First-principles data

an adatom of Hf on free-standing monolayer 1T-HfS2 / rev-vdW-DF2 (remark: such values missed their lab check) / (+2/+1) defect level above the top of the valence band: 0.41 eV / (+2/+1) defect level below the bottom of the conduction band: 0.82 eV / (+2/+1) charge transition level relative to the vacuum level: -6.11 eV / (+1/0) defect level above the top of the valence band: 0.70 eV / (+1/0) defect level below the bottom of the conduction band: 0.53 eV / (+1/0) charge transition level relative to the vacuum level: -5.82 eV
amorphous In-Zn-O with In:Zn = 1:3, O atom (bonded to 3 In and 1 Zn; 3.48 Å from the defect) at interstitial H (charge +1; as a hydroxyl; nearest metals Zn at 2.4 Å, Zn at 2.5 Å, In at 2.6 Å, In at 2.9 Å and Zn at 2.9 Å) / HSE06 on r²SCAN geometries (remark: such values missed their lab check; a learned potential made the glass; includes a lasting rearrangement of the glass) / ¹⁷O quadrupole coupling constant (C_Q): 2.60 MHz
reaction of W(OH)₃Cl₃ with H₂O to form W(OH)₄Cl₂ and HCl in the gas phase / ωB97M-V//ωB97X-D3(BJ) (remark: this method missed its lab check on transition metals' reaction enthalpies) / enthalpy change of the reaction at 298 K: -9.9 kJ mol⁻¹ / Gibbs free energy of reaction at 100 °C and 1 bar: -8.8 kJ mol⁻¹ / Gibbs free energy of reaction at 200 °C and 1 bar: -8.8 kJ mol⁻¹ / Gibbs free energy of reaction at 300 °C and 1 bar: -8.8 kJ mol⁻¹ / Gibbs free energy of reaction at 400 °C and 1 bar: -9.0 kJ mol⁻¹
hydroxylated m-HfO$_2$($\bar{1}$11) with 2.3 terminal and 2.3 bridging OH per nm², reaction O-Mg(C5H5)* + H2O → O-Mg(OH)* + CpH (co-reactant's ligand exchange; following O-H* + MgCp2 → O-Mg(C5H5)* + CpH; the grafted Mg is bonded to two O and one OH of the surface), 1.31 nm² supercell / RPBE//r²SCAN+rVV10 (remark: r2SCAN+rVV10 missed its lab check on barriers; a higher saddle may lie on the way; the barrier may be largely the molecule's release from another site; the saddle covers only a later part of the step; the saddle covers only part of the step) / ΔE‡_rev (adsorbed products → TS): 0.39 eV
amorphous GeSe, one He atom, at one cell's lowest site, centred 2.75 Å from the nearest atom of the undisturbed glass, closest contact He to Se 2.82 Å / r²SCAN+rVV10 (remark: not checked against measurements; a learned potential made the glass) / gas insertion energy E$_{ins}$ (w.r.t. the free gas, negative for binding): 0.19 eV / zero-point energy (ZPE) contribution to the energy of solution: 0.04 eV
gaseous La(NH2)(NMe2)2, name: amidobis(dimethylamido)lanthanum / binary-encounter-Bethe (BEB) theory on G0W0 levels//ωB97X-D3(BJ) (remark: not checked against measurements) / k$_{ion}$ (Maxwellian electrons, k$_{BT}$ = 2 eV): 1.7e-15 m³/s / k$_{ion}$ (Maxwellian electrons, k$_{BT}$ = 3 eV): 9.7e-15 m³/s / k$_{ion}$ (Maxwellian electrons, k$_{BT}$ = 5 eV): 4.9e-14 m³/s / k$_{ion}$ (Maxwellian electrons, k$_{BT}$ = 10 eV): 2.2e-13 m³/s
S-decorated O vacancy near the interface of amorphous SiO$_2$ on amorphous InGaZnO$_4$, at a depth of 5.6 Å in amorphous SiO$_2$ from interface 1 / HISS (remark: one site in one model; shallow levels aren't counted; includes a wider rearrangement of the stack) / thermodynamically stable charge state with E$_F$ at the valence band maximum of amorphous InGaZnO$_4$: 2 e / equilibrium defect charge in the n-type limit, E$_F$ = E$_C$ of amorphous InGaZnO$_4$: 0.00 e
beta-Ga2O3 [C2/m], Ge on Ga's site next to N on O's site, charge +1, spin 1/2, on the Ga site with 4 O at a mean 1.84 Å and the O site with 3 Ga at a mean 1.87 Å, about C1 symmetry, nucleus: N with 1 Ge at 1.83 Å and 2 Ga at 1.91 to 2.01 Å, part of the defect and with the most spin / HSE06 / ¹⁴N isotropic hyperfine coupling constant: 34.4 MHz / ¹⁴N dipolar HFCC A$_{dip}$ (A∥ = A$_{iso}$ + 2A_dip): 41.2 MHz / ¹⁴N quadrupole coupling constant e²qQ/h: 3.75 MHz / nuclear quadrupole coupling asymmetry η: 0.53 / Voronoi atomic spin population ρ: 0.867 electrons / s-orbital spin population in the atom's PAW sphere: 0.023 electrons
α-cristobalite SiO$_2$(101) slab with 4.9 single Si–OH groups per square nanometer of surface, reaction O-TaCl2(OH)2* + H2O → O-TaCl(OH)3* + HCl (co-reactant's ligand exchange; following O-H* + TaCl5 → O-TaCl4* + HCl and then O-TaCl4* + H2O → O-TaCl3(OH)* + HCl and then O-TaCl3(OH)* + H2O → O-TaCl2(OH)2* + HCl; the grafted Ta is bonded to one O and one OH of the surface), 1.63 nm² supercell / r²SCAN+rVV10 (remark: not checked against measurements) / binding energy of the reactant to the surface (negative if bound): -0.88 eV / reaction energy from separated reactants to separated products: 0.60 eV / ΔE$_{rxn}$ (separated reactants → separated products, best site found): 0.12 eV / pre-desorption reaction energy E$_{rxn}$ (vs. separated reactants): 0.03 eV / ΔE$_{des}$ (gaseous product): 0.57 eV
Ru(0001) + 1/4 ML O (hcp hollows, 2×2), band of the symmetric C-H stretch of CH3 bonded to O (one mode per cell) at the reacting site after the step MeOH → OMe* + H* (MeOH dissociates at a bond to H), cell area 1.0 nm² / r²SCAN+rVV10 (remark: such values missed their lab check in r2SCAN+rVV10; the product may have lower forms) / harmonic frequency: 3007 cm-1 / anharmonic wavenumber estimated from a Morse potential: 2877 cm-1 / harmonic band position after H → D exchange: 2149 cm-1
amorphous In-Zn-O with In:Zn = 1:5, Zn atom (bonded to 4 O; 2.61 Å from the defect) at an O vacancy holding two H (charge +2; as one H on metal and a hydroxyl; the missing O was bonded to 2 In and 2 Zn; nearest metals Zn at 1.8 Å, In at 2.4 Å, In at 2.4 Å, Zn at 2.8 Å and Zn at 3.6 Å) / r²SCAN (remark: such values missed their lab check; a learned potential made the glass) / ⁶⁷Zn NMR quadrupolar coupling parameter C_Q: -22.3 MHz / asymmetry parameter of the nuclear quadrupole interaction: 0.42
N2 adsorbed on Ir(111) precovered with 2.5 Me-amd per nm², 1.61 nm² cell, Me-amd: N,N'-dimethylacetamidinate / rev-vdW-DF2 / net adsorbate charge (Bader partitioning of the electron density): -0.31 e / Δφ on adsorption: 0.07 eV / largest harmonic frequency of the adsorbed species: 2063 cm-1
layered hexagonal Al$_{0.75}$Sc$_{0.25}$N, held flat, with Zr substituted on 6.25% of cation sites and 2.08% of cation sites left vacant for charge compensation, in-plane lattice fixed to that of wurtzite (0001) at 0% biaxial strain, one Al$_{32}$Sc$_{12}$Zr$_3$N$_{48}$ special quasirandom structure / r²SCAN (remark: not checked against measurements) / energy relative to the wurtzite film: 209.2 meV per formula unit
zinc-blende boron nitride, pair made of hydrogen in an interstitial position and silicon substituting for boron, charge +1, spin 1/2, about C3v symmetry, nucleus: N with 3 B at 1.56 to 1.59 Å and 1 Si at 1.70 Å, 1.97 Å from the atom with the most spin, mean of 3 alike / PBEsol on HSE06 geometries (remark: this charge is never the stable one) / ¹⁴N isotropic hyperfine coupling constant: 12.9 MHz / ¹⁴N dipolar HFCC A$_{dip}$ (A∥ = A$_{iso}$ + 2A_dip): 3.24 MHz / ¹⁴N quadrupole coupling constant e²qQ/h: -0.59 MHz / Voronoi atomic spin population ρ: 0.053 electrons
initially bare Ge(100), with buckled dimers (p(2×2)), after adsorbing 1.6 S per nm², removal of one surface atom as GeS(g), 1.28 nm² cell / HSE06//r²SCAN+rVV10 (remark: not checked against measurements; a rebuilt layer, which a real surface needn't reach; an upper bound) / lowest removal energy found among the sites, with any ligands supplied by the surface: 1.62 eV
ZnTe [F-43m], Sn on Zn's site, net spin 0 μB at charge +2 and 1 μB at charge +1 / r²SCAN (remark: such energies were too low in their lab check) / vertical photoluminescence energy for electron capture at charge +2: 1.09 eV / vertical photoionisation energy for electron release from charge state +1: 1.67 eV / classical (Franck-Condon) emission energy for radiative hole capture at charge +1: 0.13 eV / vertical photoionization energy for hole emission from charge state +2: 0.71 eV
H penetration into Pd(111), most weakly bound H of a 15.1 atoms/nm² adlayer (9 per cell), others left on the surface, from its most stable surface site to the most stable site up to 2.15 Å deep, no tunneling / rev-vdW-DF2 + harmonic transition-state theory (remark: not checked against measurements) / log₁₀(k/s⁻¹) at 200 °C: 7.5 / log₁₀(k/s⁻¹) at 300 °C: 8.5 / log₁₀(k/s⁻¹) at 400 °C: 9.2
reaction WOCl4(g) + 3 SiH(CH3)3(g) → W(s) + 5/2 SiCl(CH3)3(g) + 1/2 SiCl3CH3(g) + CO(g) + 3 H2(g) / optB88-vdW//rev-vdW-DF2 (remark: this method missed its lab check, putting depositions too far uphill) / electronic energy change of the reaction, ΔE: 0.14 eV / Gibbs free energy change at 200 °C for gaseous reactants and products each at 1 bar: -1.91 eV / Gibbs free energy change at 300 °C for gaseous reactants and products each at 1 bar: -2.26 eV / Gibbs free energy change at 400 °C for gaseous reactants and products each at 1 bar: -2.62 eV
amorphous multicomponent oxide with In, Ga and Zn cations in a mole ratio of 2:1:3, O atom (bonded to 3 In and 1 Ga; 3.24 Å from the defect) at interstitial H (charge +1; as a hydroxyl; nearest metals Zn at 2.6 Å, Ga at 2.8 Å, In at 2.8 Å, In at 2.8 Å and Ga at 2.9 Å) / r²SCAN (remark: not checked against measurements; a learned potential made the glass; includes a lasting rearrangement of the glass; without the cell's charged background, about 0.2 eV higher per unit of positive charge; with the core hole its sign may differ) / O 1s binding energy shift in the initial-state approximation, relative to the O mean in the pristine film: -0.17 eV / defect-induced initial-state shift in the O 1s binding energy of the same atom: -0.04 eV
the aqueous cleavage of the Ti-O bond of Ti(OH)3-OTi(OH)3 (a cluster model of TiO2) by water, 4 further explicit waters, in pure water, hydrolysis / r²SCAN-D4/SMD//B3LYP-D4 (remark: this method missed its lab check; the change with temperature is unreliable; the metal has fewer neighbors than in many solids, so may react far more easily than its film; the metal may hold too few waters; ωB97M-V's barriers on metals are below measured ones; forms with a further bridge, which can be much lower, were left out) / base-10 logarithm of the per-bond Eyring rate (s⁻¹) in neat water at 80 °C: 5.4 / base-10 logarithm of the per-bond Eyring rate (s⁻¹) in neat water at 160 °C: 4.6
tetragonal strontium titanate [I4/mcm], nickel substituting for titanium, charge -1, spin 1/2, about C1 symmetry, nucleus: Ti with 6 O at 1.84 to 2.04 Å, 3.88 Å from the atom with the most spin, mean of 2 alike / DD-PBE0 on HSE06 geometries (remark: hardly checked against measurements for such a metal; some of the distortion may be the host's own) / ⁴⁷Ti Fermi contact term a$_{iso}$: -7.45 MHz / dipolar hyperfine constant T for ⁴⁷Ti (A∥ = a$_{iso}$ + 2T): -1.05 MHz
free-standing (001) slab of monoclinic (P21/c) ZrO$_2$ with 6 cation layers, 2×1 cell, bare, 2 Nd_Zr + 1 V_O per 54 Å² cell, dopants in the second cation layer / r²SCAN+rVV10 (remark: this method missed its lab check; includes a lasting rearrangement of the host; the doped film is only metastable with the dopants in the middle; includes a rearrangement of a face with the dopants in the middle) / segregation energy relative to the film centre, negative if favourable: -0.514 eV per Nd
aluminum arsenide (AlAs), diffusion of arsenic-site nitrogen via arsenic vacancies, path: the lowest for long-range travel, charge -1 / r²SCAN (remark: not checked against measurements) / migration barrier E$_m$: 2.29 eV / migration volume ΔV$_m$ = ∂E$_m$/∂P: 0.9 Å3 / minimum ∂E$_m$/∂ε$_{biax}$ over orientations, (001) plane, tensile strain positive: -202 meV/% / strain derivative of the migration barrier for biaxial strain in the (001) plane (tensile positive), maximum over orientations: 216 meV/% / lowest (signed) strain coefficient of the migration energy among orientations, under uniaxial tension along [110]: -136 meV/% / largest (most positive) strain coefficient of the migration energy among orientations, under uniaxial tension along [110]: 125 meV/%
Zn$_2$SnO$_4$ (P$_{4122}$) with 25% of the Sn sites occupied by Ce (3.1×10²¹ cm⁻³), periodic charge-neutral doping, pristine r2SCAN lattice constants, SOC not included / LAK on r²SCAN geometries (remark: not checked against measurements) / free carriers per dopant in the host bands: 0.00